| compound | symmetry | case | method | remark | result |
|---|---|---|---|---|---|
| near-interface Si dangling bond with three C back-bonds at SiO2/4H-SiC(11-20) | - | 0.8 Å into the 4H-SiC from interface 2, total charge -1, reaction: Si-H → H in one of that atom's back bonds | DFT (r2SCAN) | one path at one site in one model; the same calculation in HSE06 missed its lab check | activation energy of the reverse reaction 0.17 eV |
| clean GaAs(001)-c(4×4)α | - | reaction GaCl(g) → GaCl* (adsorption of a growth species), 1.28 nm² cell | r2SCAN+rVV10 | not checked against measurements; a bond of the slab itself opens | adsorption energy (negative values indicate binding) -1.32 eV |
| SiHCl3 on Co/Si-terminated CoSi(100) in the presence of preadsorbed CH2CHCH2 (3.4 × 10¹⁴ cm⁻²) | - | simulation cell of 1.17 nm² in the surface plane | r2SCAN+rVV10//rev-vdW-DF2 | the same calculation in rev-vdW-DF2 missed its lab check on clean surfaces; the layer rearranges into a higher form than its reference, and a lower one may exist; the slab's lower magnetic state isn't used | adsorption energy E_ads (negative = bound) -1.14 eV |
| bare Ru(0001) | - | band of the Si-C stretch of CH3 bonded to Si (the lower in wavenumber of 2 such; one mode per cell) at the reacting site after the step SiMe3* → SiMe2* + Me* (earlier: SiMe3(NMe2) dissociates at its bond to NMe2), 1.0 nm² cell | rev-vdW-DF2 | the product may have lower forms | average length of the stretching bonds 1.934 Å |
| silver (111) surface, bare before adsorption, with 6.9 × 10¹⁴ O atoms/cm² adsorbed | - | reaction H2O(g) → O(surface) + H2(g), lateral cell area of 0.86 nm² | RPBE//r2SCAN+rVV10 | r2SCAN+rVV10 missed its lab check; a rebuilt layer, which a real surface needn't reach | mean ΔE_rxn from zero up to this coverage 2.23 eV |
| hydroxylated anatase TiO2(001), with 4.7 terminal OH per nm² | - | surface O atom (bonded to H and Ti, and to Al of the adsorbate; donating an H bond to O; level with the adsorbate-free surface's top heavy atom) beside intact adsorbed AlMe3, coverage 0.78 per nm² | r2SCAN ΔSCF on r2SCAN+rVV10 geometries | its lab check passed, but had no case like this; the real surface's full reconstruction is left out; at best metastable, as a reacted form is lower | O 1s core-level binding energy (CLBE, from the surface's pre-adsorption vacuum level, aligned to one measured peak) 536.85 eV; O 1s relative binding energy (substrate line set to zero) 1.20 eV; O 1s core-level shift excluding final-state screening, relative to the same line of the substrate 0.08 eV; ΔBE_final(O 1s) vs. substrate peak 1.12 eV |
| EtSH adsorbed on β-Si3N4(10-10) with 4.5 NH2 and 4.5 NH per nm² | - | molecular adsorption, coverage 0.76 nm⁻² | r2SCAN+rVV10 | - | minimum H-bond length, adsorbate S-H···N (H···acceptor distance) 2.27 Å |
| hydroxylated (-111) face of monoclinic-phase HfO2 bearing 2.3 terminal and 2.3 bridging OH groups per square nanometer | - | C atom (bonded to O and S, and to O of the surface) of intact adsorbed COS, surface coverage 0.76 nm⁻² | r2SCAN ΔSCF on r2SCAN+rVV10 geometries | its lab check passed, but had no case like this; at best metastable, as a reacted form is lower; less sure, as electrons probably drifted into a level that the hole pulls down | C 1s core-level binding energy (CLBE, from the surface's pre-adsorption vacuum level, aligned to one measured peak) 293.83 eV |
| amorphous indium gallium zinc oxide with an atomic ratio of In:Ga:Zn = 1:3:2 | - | O atom (bonded to 2 Ga and 2 Zn; 3.05 Å from the defect) at an O vacancy (charge 0; the missing O was bonded to 2 Ga and 1 Zn; nearest metals Ga at 1.5 Å, Ga at 1.6 Å, Zn at 1.9 Å, Ga at 3.5 Å and Zn at 3.5 Å) | DFT (r2SCAN) | such values missed their lab check; a learned potential made the glass | C_Q (e²qQ/h) of ¹⁷O -2.85 MHz; quadrupolar asymmetry parameter ηQ 0.46 |
| α-quartz silicon dioxide | - | hydrogen–vacancy defect pair (H_i–Va_O), N↑ − N↓ equivalent to 0 μB at q = +1 and 1 μB at q = 0 | HISS | one charge is never the lowest (negative U); other motions may carry the capture; one vibration describes it poorly; from an extrapolated curve; such barriers missed their lab check, and real ones can be far lower | hole capture barrier from Marcus theory (initial charge state 0) 0.39 eV |
| adsorbate-free Ni (111) facet | - | N atom (in NH2; bonded to 2 H, and to 2 Ni of the surface) of the adsorbed product of the step NH3 → NH2* + H* (NH3 dissociates at a bond to H), surface coverage 1.20 nm⁻² | RPBE ΔSCF on r2SCAN+rVV10 geometries | the product may have lower forms | binding energy of the N 1s photoemission line (zero at the Fermi level, calibrated using one measured line) 397.79 eV |
| cubic AlSc | Pm-3m, cubic | silicon on the aluminum site | DFT (r2SCAN) | not checked against measurements | solution energy of Si relative to bulk Si and bulk Al 0.11 eV |